At the a collision-limit estimate on PBE0-D3(BJ) level, the gas-phase reaction ZrI2 → ZrI + I (remark: not checked against measurements; a ground state's spin is unsure; spin-orbit coupling is treated only roughly) shows a log10 of an upper bound on the high-pressure rate constant in s⁻¹ (200 °C) of -25.2, a log10 of an upper bound on the high-pressure rate constant in s⁻¹ (300 °C) of -18.1 and a log10 of an upper bound on the high-pressure rate constant in s⁻¹ (400 °C) of -13.0.